Crystal & Symmetry & Case & Functional & Remark & Result \\
\hline
SnZnTe2 & P63mc, #186 & - & optB86b-vdW & - & computed lowest direct bandgap 0.623 eV \\
Ca3Pt2Ga4 & C2/m, #12 & Au at the Pt position (AuPt), 1 in 6 & vdW-DF3-opt2 & - & density of states within about 0.4 eV of the Fermi energy 0.505 states/eV per atom \\
Hf2Si & I4/mcm & Be substituting for Si, 1 in 8 & optB86b-vdW & doubtful: it includes the strain energy of another functional's geometry & ΔE_sub 2.01 eV \\
MoSeTe & Pnnm & sheet, 2 layers & HSE06+D3 & - & ionization energy 5.32 eV \\
Hf2Zr2S3Se5 & P1, #1 & As at the Se position (AsSe) (site 4 of 5), 1 in 10 & HSE06+D3(BJ) & doubtful: a missing or small moment may come from starting with too little spin, or none & computed largest Eg near the Fermi energy 0.414 eV; computed HOMO-LUMO energy gap ΔEHL 0.000 eV; M_tot per cell 0.000 μ_B; maximum local spin moment 0.000 μ_B \\
NaCu4Se3S & P3m1, #156 & - & r²SCAN & - & crystal density 5.381 g/cm3; average nearest-neighbour interatomic distance 2.404 Å; a 3.951 Å; length of lattice vector c 12.47 Å; average distance from S to its 4 nearest neighbors 2.341 Å; average distance from Se to its 4 nearest neighbors 2.368 Å \\
In3AlN3As & Pm, #6 & neutral In-on-As antisite defect (InAs), 32-atom cell & DFT-LDA & - & density of states within about 0.4 eV of the Fermi energy 0.102 states/eV per atom \\
CaGe3S4 & Pm, #6 & neutral vacancy on the S sublattice (VS) (site 4 of 4), 32-atom cell & HSE12s & - & computed largest Eg near the Fermi energy 0.823 eV; computed HOMO-LUMO energy gap ΔEHL 0.823 eV \\
Zr3Fe & P4/mmm, #123 & (110) facet, 6.8 Å film & HSE & - & density of states within about 0.2 eV of the Fermi energy 0.653 states/eV per atom; spin polarisation in the vicinity of the Fermi level -19.76 % \\
Y8CuSe7 & I4/mmm, #139 & P at the Se position (PSe) (site 2 of 2), 1 in 14 & r2SCAN+SOC & - & density of states within about 0.4 eV of the Fermi energy 0.418 states/eV per atom \\
Pb2PdCl6 & P21/c, #14 & (001) facet, 16.1 Å film & r2SCAN+rVV10 & - & EA 4.77 eV \\
BaAg6In6 & C2/m, #12 & - & SOGGA & - & density of states within about 0.4 eV of the Fermi energy 0.326 states/eV per atom \\